Simulation summary

single Cd atom on freestanding 1H-WS2 monolayer with two adjacent S vacancies in the top S layer
functional: HSE06+rVV10 on r2SCAN+rVV10 geometries
remark: the same calculation in r2SCAN+rVV10 missed its lab check
E_ads at the most favorable site, referenced to the isolated atom, positive for binding: 0.46 eV
saddle-point energy for permeation relative to the free atom: 5.23 eV
most favourable site energy, adatom on the perfect sheet taken as zero: -0.24 eV
energy at the through-sheet saddle point with respect to an adatom on the defect-free sheet: 5.45 eV

β-Si3N4(0001) terminated with 6.0 OH nm⁻² and 6.0 NH nm⁻², ordered monolayer of the silanetriol C11H27NO3Si (O-H* + R-Si(OH)3 → O-Si(OH)2R* + H2O, R = 11-aminoundecyl)
functional: optB88-vdW on rev-vdW-DF2 geometries
remark: not checked against measurements; the silanes aren't cross-linked; the uncoated surface has a lower, rebuilt form; a small difference, which magnifies errors
reaction energy per additional molecule as coverage goes from 2.00 to 4.00 nm⁻² (negative if favourable): -1.6 eV

Cl diffusion along the coherent interface of Ir(111) with Ru(0001), 1:1 surface unit cells, twist angle 0°, in-plane strain in Ru of 0.5% and 0.5%
functional: RPBE
remark: the same calculation in r2SCAN missed its lab check; an idealized interface; the defect probably lies lower away from the interface
activation energy difference relative to bulk diffusion, along the easiest direction: 0.35 eV
activation enthalpy of s·δ·Dgb relative to volume diffusion, lowest-energy direction: -0.19 eV

monoclinic HfO2 [P21/c, No. 14], selenium-for-oxygen substitution, charge +1, spin 1/2, on the O site with 3 Hf at a mean 2.08 Å, about C1 symmetry, nucleus: O with 3 Hf at 2.08 to 2.16 Å, 3.02 Å from the atom with the most spin
functional: r2SCAN on HSE06 geometries
remark: this charge is never the stable one
¹⁷O nuclear quadrupole coupling e²Qq/h: 1.64 MHz
spin-up minus spin-down electron count in the atom's Voronoi cell: 0.028 electrons

diamond (Fd-3m) with Al on 3.12% of the C sites (5.5×10²¹ cm⁻³), periodic array of neutral dopants, at the undoped r2SCAN lattice, no spin-orbit coupling
functional: HSE06 on r2SCAN geometries
remark: not checked against measurements; its carriers are neither clearly free nor bound; the valence band edge is ill-defined
doping-induced shift of the lowest sublevel of the split valence band edge: -1.493 eV
spectral weight of the lowest VBM-derived level: 28 %
doping-induced shift of the second-lowest sublevel of the split valence band edge: 1.058 eV
spectral weight carried by the second-lowest component of the split valence band maximum: 66 %

diamond-cubic Ge [Fd-3m], Nb on Ge's site, neutral, 1 unpaired electron, Nb relaxed off the site, like an interstitial beside a vacancy
functional: r2SCAN + T-matrix and Boltzmann transport
remark: this method missed its lab check; leaves out scattering by the defect's spin or reorientation; rough, as its electronic state depends on the k-points
critical defect concentration for a 10% drop in κL at room temperature: 4.9e+18 per cm³
critical defect concentration for a 50% drop in κL at room temperature: 7.4e+19 per cm³

HCOOH* → COOH* + H* on Ir(111) precovered with 7.8 CO/nm², A = 1.03 nm²
functional: rev-vdW-DF2
remark: this method missed its lab check on clean surfaces' barriers; the layer rearranges into a higher form than its reference, and a lower one may exist; the saddle is mainly another motion than the bond's breaking
activation energy from the adsorbed reactant: 0.75 eV
reverse reaction barrier with respect to separately adsorbed products: 1.06 eV
transition-state destabilisation relative to the clean surface, both energies referenced to the gas (positive = less stable): 0.33 eV

4H-SiC (0001) bearing a single OH on each uppermost Si atom, ordered monolayer of the silanetriol C12H12O3Si (O-H* + R-Si(OH)3 → O-Si(OH)2R* + H2O, R = biphenyl-4-yl), Γ = 4.88 molecules nm⁻², 2/cell
functional: optB88-vdW on rev-vdW-DF2 geometries
remark: not checked against measurements; on the hexagonally stacked one of this polytype's two terraces; the silanes aren't cross-linked; a packing that reacted further is lower, so the layer may not last
grafting energy per molecule from the vapour onto the ungrafted surface (favourable when negative): -0.17 eV

Mn_6 on ML 1T-PtSe2
functional: r2SCAN+rVV10
remark: this method missed its lab check; reactions weren't searched for, so a lower one may exist
energy of the surface-bond-breaking configuration relative to the lowest-energy intact configuration: -9.24 eV

ZnO, osmium-for-zinc substitution, charge +3, spin 1/2, about Cs symmetry, nucleus: O with 4 Zn at 1.93 to 1.99 Å, 3.94 Å from the atom with the most spin, mean of 2 alike
functional: hybrid DFT (HSE06)
oxygen-17 hyperfine interaction tensor eigenvalue closest to zero: -2.04 MHz
¹⁷O A-tensor eigenvalue of intermediate magnitude: -2.13 MHz
¹⁷O A-tensor eigenvalue of largest magnitude: -4.70 MHz
core spin-polarisation contribution to A_iso(¹⁷O): 0.53 MHz

surface step ZrCl4* + AlI3* → AlClI3* + ZrCl3* at the Al-terminated (110) facet of D0_23-type ZrAl3
functional: rev-vdW-DF2
remark: this method missed its lab check; a lower path, on which other bonds change too, may exist; a much lower path may exist; further bonds break past the saddle
activation barrier from reactants adsorbed at infinite separation: 2.24 eV

substitutional Ni on the W sublattice at the (211) twin boundary in C11b WSi2, 0.85 nm² per solute atom
functional: DFT-PBEsol
remark: not checked against measurements
energy change on moving the solute from a substitutional site in bulk WSi2 to the most stable segregation site: -0.78 eV

Ru [P63/mmc, No. 194], iridium on a lattice site
functional: PBEsol on r2SCAN geometries
remark: not checked against measurements
solution energy of Ir relative to bulk Ir: -0.25 eV

α-AlF3(01-12) at its sixfold site, reaction Al(py)* + pyridine(g) → Al(py)2* (py = pyridine) at a top Al atom (originally bonded to 6 F), 1.92 nm² cell
functional: RPBE//r2SCAN+rVV10
remark: not checked against measurements; a state may be metastable
reaction energy for uptake of the ligand: -0.30 eV

Sn at the CSL interface of Ru(0001) with two graphene layers, 1 solute atom/0.82 nm², supercell matching 13:16 surface cells, rotation θ = 13.9°, ε(graphene) = -1%, -1%
functional: r2SCAN+rVV10
remark: not checked against measurements; an idealized interface, with no sites tried inside the graphene
E_seg at the most favorable segregation site, relative to a substitutional site in bulk Ru (negative if bound): -1.57 eV

fluorite CaF2, yttrium-for-calcium substitution, total spin moment of 0 μB in the +1 charge state and 1 μB in the 0 charge state
functional: HISS
remark: one charge is never the lowest (negative U); such values missed their lab check
reorganisation energy λ for q = +1, starting at the q = 0 equilibrium geometry: 1.84 eV
Huang–Rhys factor in charge state +1, starting from the geometry of charge state 0: 42
accepting-mode phonon energy ħΩ for charge state +1, along the +1/0 configuration coordinate: 40 meV
accepting-mode phonon energy ħΩ for charge state 0, along the +1/0 configuration coordinate: 38 meV
full width at half maximum of the emission band at 0 K for hole capture at charge 0: 0.68 eV

Si, complex formed by bismuth on a lattice site and selenium on a lattice site, charge 0, spin 1/2, about C3v symmetry, nucleus: Si with 4 Si at 2.34 to 2.36 Å, 5.79 Å from the atom with the most spin, mean of 3 alike
functional: DD-PBE0 on HSE06 geometries
remark: probably depends on the cell's size
spin-up minus spin-down electron count in the atom's Voronoi cell: 0.006 electrons

a single Ag adatom on Ag(111) under 1.5% of biaxial tension
functional: r2SCAN+rVV10
shortest distance to an Ag atom at the most stable adsorption site: 2.71 Å
adatom height at the lowest-energy site, relative to the outermost atom of the clean surface: 2.07 Å
Bader charge at the preferred adsorption site: 0.00 e
absolute value of the Hirshfeld-projected spin moment on the adatom, most stable site: 0.00 μB
energy in the hcp hollow less that in the fcc hollow: 0.007 eV

amorphous oxide of Ga and Zn in the atomic ratio 1:2, O atom (bonded to 2 Ga and 2 Zn; 3.79 Å from the defect) at an O vacancy (charge 0; the missing O was bonded to 4 Zn; nearest metals Zn at 1.7 Å, Zn at 1.8 Å, Zn at 2.0 Å, Zn at 3.1 Å and Zn at 3.3 Å)
functional: HSE06 on r2SCAN geometries
remark: such values missed their lab check; a learned potential made the glass
¹⁷O NMR quadrupolar coupling parameter C_Q: -3.44 MHz

N2O/AlN(10-10) adsorption system with a bare substrate, adsorbed as the whole molecule, 1.08 per square nanometre
functional: HSE06-D3//r2SCAN+rVV10
remark: not checked against measurements
E_slab+ads − E_slab − E_ads,free: -1.84 eV

amorphous oxide of In and Ga in the atomic ratio 1:5, O atom (neighbours Ga at 1.88 Å (which has 4 O), Ga at 2.08 Å (6 O), In at 2.25 Å (6 O), In at 2.40 Å (6 O)), melt-quench model no. 2, without defects, 1 eV smearing, energy calibration from the experimental ZnO peak position
functional: r2SCAN with half a core hole
remark: not checked against measurements; a learned potential made the glass
peak absorption cross section at the oxygen K edge (1st peak out of 3): 1.41 Mb
X-ray absorption cross-section σ at the 2nd of 3 O K-edge peaks: 0.82 Mb
maximum cross-section of the 3rd of 3 peaks in the O K-edge absorption spectrum: 0.83 Mb

reaction RuCl4* + H* → RuCl3* + HCl* on Al-terminated RuAl(100) precovered with 16.7 H per nm², A = 1.07 nm²
functional: harmonic transition-state theory on optB88-vdW//rev-vdW-DF2
remark: the same calculation in rev-vdW-DF2 missed its lab check on clean surfaces' barriers; the layer rearranges into a higher form than its reference, and a lower one may exist; it may split as it lands; the barrier may be too high, as the path starts above the reactants' lowest state; only an estimate, as no saddle converged; may be too fast, as any rise to the separated fragments isn't counted; further bonds break past the saddle
log10 of the forward rate constant in s⁻¹ at 200 °C, per site at unit coverages: -29.4
log10 of the forward rate constant in s⁻¹ at 300 °C, per site at unit coverages: -22.0
log10 of the forward rate constant in s⁻¹ at 400 °C, per site at unit coverages: -16.8

a-InGaZnO (In:Ga:Zn = 1:2:1), Ga atom (bonded to 5 O; 3.50 Å from the defect) at an O vacancy with one H 3.9 Å away (charge -1; as H on metal; the missing O was bonded to 2 Ga and 1 Zn; the metals nearest to the vacant site are Ga at 1.3 Å, Ga at 2.1 Å, In at 2.1 Å, Ga at 3.3 Å and Ga at 3.4 Å)
functional: DFT (r2SCAN)
remark: not checked against measurements; a learned potential made the glass; metals trap two of the electrons, and in HSE06 such forms are almost never as stable as charge +1; without the cell's charged background, about 0.2 eV higher per unit of positive charge; with the core hole its sign may differ
initial-state chemical shift of the Ga 1s binding energy from its mean in the defect-free film: 0.21 eV
initial-state ΔBE(Ga 1s) vs. the same atom without the defect: -0.09 eV

IrSi [Pnma], interstitial Ar, most stable site, Ar next to 4 Ir and 5 Si, host Si/Ir displaced off the lattice sites, Ar taken from Ar gas
functional: r2SCAN+rVV10 on rescaled r2SCAN geometries
remark: not checked against measurements; the small cell strains the interstitial, raising its energy
heat of solution without zero-point correction: 8.08 eV
energy of solution corrected for zero-point vibrations using r2SCAN frequencies: 8.12 eV

Ni3Si [Pm-3m, No. 221], dissolved Os, chemical-potential range limited by precipitation of the pure elements or by vacancies forming spontaneously, without other compounds as competing phases
functional: DFT (r2SCAN)
remark: this method missed its lab check
equilibrium activation energy for diffusion by the Ni vacancy mechanism, relative to its most stable site (Ni-rich limit): 2.86 eV
Q (V_Ni mechanism, equilibrium, Si-rich, from the most stable site): 2.28 eV

Hf2Si2O5N2 in non-crystalline form, reaction Hf-O + HCl → Hf-Cl + H-O of one molecule with one Hf-O bond, at one representative 2.22 Å Hf–O bond, attacked Hf coordinated by 4 O and 2 N, leaving O by 1 Si and 2 Hf at 93° and 135° to that bond
functional: r2SCAN+rVV10
remark: this method missed its lab check on reaction energies; a learned potential made the glass; other bonds change too; the search is unsure in glasses with a metal; the molecule splits at another bond first
product-state energy with the free molecule plus empty glass as the zero of energy (negative = more stable): -0.26 eV

cubic In2O3, tellurium-for-oxygen substitution, most stable geometry for each charge state
functional: hybrid DFT (HSE06)
remark: not checked against measurements
relaxation volume in charge state +2 with the Fermi level at the valence band maximum: 23.9 Å3
relaxation volume ΔV_rel of the +2 charge state, Fermi energy at the conduction band edge: 35.7 Å3
(dE_f/dε_∥)_min over orientations, (001) biaxial strain, tension positive, q = +2, EF = E_VBM: -340 meV/%
(dE_f/dε_∥)_max over orientations, (001) biaxial strain, tension positive, q = +2, EF = E_VBM: -128 meV/%
minimum ∂E_form/∂ε over orientations, uniaxial tension along [110] with lateral relaxation, charge state +2, Fermi level at Ev: -152 meV/%
upper limit over orientations of the formation energy vs. tensile strain slope, uniaxial stress along [110], charge +2, Fermi energy at the valence band edge: -19 meV/%

normal Ge–Ge bond carrying 2 additional F atoms close to the interface of Ge(001) with nitrided GeO2, depth in Ge = 1.1 Å, relative to interface 2
functional: HISS
remark: one site in one model; its rebonding leaves an atom further out short of a bond; includes a wider rearrangement of the stack; not checked against measurements
energy required to remove 2 F as free atoms, with the charge staying at +1: 7.11 eV

amorphous oxide of In and Zn in the atomic ratio 1:2, O atom (of a hydroxyl; neighbours Zn at 1.89 Å (which has 4 O), Zn at 1.94 Å (4 O), Zn at 2.05 Å (4 O); H at 1.060 Å; 1.06 Å from the defect) at interstitial H (charge +1; as a hydroxyl; nearest metals Zn at 2.4 Å, Zn at 2.4 Å, Zn at 2.5 Å, Zn at 2.6 Å and In at 2.6 Å)
functional: HSE06 ΔSCF on r2SCAN geometries
remark: a learned potential made the glass; without the cell's charged background, about 0.2 eV higher per unit of positive charge
ΔEB(O 1s) with respect to the pristine-film O average: 1.83 eV

short-circuited TiN(111)/ZrO2(001)/TiN(111) capacitor with a polar Pca2_1 film and Ti-terminated electrodes, 8 cation planes thick, rock-salt TiN strained to fit the film, abrupt single-domain model, polarization counted from cubic fluorite, with 1 O added for each outermost cation at its top interface, polarized toward the top interface
functional: r2SCAN+rVV10
remark: not checked against measurements
out-of-plane polarization ratio P_mid-film/P_bulk: 104 %

SiO2 on 4H-SiC(1-100), O atom (bonded to 1 C at 1.13 Å; bonded to the added C; 2.2 Å into the amorphous SiO2 from the interface) at interstitial C (charge +1; spin moment 1 μB; 1.1 Å into the amorphous SiO2 from the interface) in a stack
functional: HSE06 ΔSCF
remark: atoms' shifts narrowly missed their lab check; one small model of the interface; the mean of any spin-split line; includes a wider rearrangement of the stack; atoms move off their sites
O 1s BE shift vs. the same atom without the defect: 3.20 eV

hydroxylated α-Al2O3(0001) surface bearing 15.3 bridging OH per nm², reaction O-TiCl3* + H2O → O-TiCl2(OH)* + HCl (co-reactant's ligand exchange; following O-H* + TiCl4 → O-TiCl3* + HCl; the grafted Ti is bonded to one O and two OH of the surface), simulation cell of area 1.37 nm²
functional: transition-state theory on RPBE//r2SCAN+rVV10
remark: r2SCAN+rVV10 missed its lab check on barriers
log10(k/s⁻¹) from the adsorbed state at 300 °C: 4.4
log10(k/s⁻¹) from the adsorbed state at 400 °C: 5.5